Calculated properties

When CCHCH$_2$CCCH$_2$CH$_2$CHO* → CCHCH$_2$CCCH$_2$CH$_2$CO* + H* on Ru(0001) is calculated with harmonic transition-state theory on RPBE//rev-vdW-DF2, the decadic logarithm of the forward rate coefficient in s⁻¹ at 200 °C is 11.8, the decadic logarithm of the forward rate coefficient in s⁻¹ at 300 °C is 12.2, the decadic logarithm of the forward rate coefficient in s⁻¹ at 400 °C is 12.4 and the log10 of the reverse rate coefficient in s⁻¹ per surface site at 300 °C, for unit coverages of the reacting species is 5.8.

We ran harmonic transition-state theory on RPBE//rev-vdW-DF2 on the reaction IrO(Cp)* → Ir(Cp)* + O* on Ir(211) and found that its decadic logarithm of the forward rate coefficient in s⁻¹ at 200 °C is 8.6, its decadic logarithm of the forward rate coefficient in s⁻¹ at 300 °C is 9.3, its decadic logarithm of the forward rate coefficient in s⁻¹ at 400 °C is 9.8 and its log10 of the reverse rate coefficient in s⁻¹ per surface site at 300 °C, for unit coverages of the reacting species is 0.0.

When N$_2$H$_4$* → NH$_2$NH* + H* on Rh(211) is calculated with harmonic transition-state theory on r2SCAN+rVV10//rev-vdW-DF2 (remark: the same calculation in rev-vdW-DF2 missed its lab check on barriers; the slab's lower magnetic state isn't used), the decadic logarithm of the forward rate coefficient in s⁻¹ at 200 °C is 7.1, the decadic logarithm of the forward rate coefficient in s⁻¹ at 300 °C is 8.1, the decadic logarithm of the forward rate coefficient in s⁻¹ at 400 °C is 8.9, the log10 of the reverse rate coefficient in s⁻¹ per surface site at 300 °C, for unit coverages of the reacting species is 3.4 and the log10 γ at 300 °C, γ = reaction probability per gas-surface collision is 0.0.

When SiH$_2$Br$_2$* → SiHBr$_2$* + H* on Mo(321) is calculated with harmonic transition-state theory on RPBE//rev-vdW-DF2 (remark: the path may rise further; it probably has a faster way to split; only an estimate, as no saddle converged; a reactant or product has no intact minimum), the decadic logarithm of the forward rate coefficient in s⁻¹ at 200 °C is 10.4, the decadic logarithm of the forward rate coefficient in s⁻¹ at 300 °C is 10.8, the decadic logarithm of the forward rate coefficient in s⁻¹ at 400 °C is 11.1 and the log10 γ at 300 °C, γ = reaction probability per gas-surface collision is -5.5.